MACE-MPA-0+D3(BJ) (machine-learned potential) run on Li2NaO6Rh3 [R-3, #148] finished: atomic volume = 10.4 Å³/atom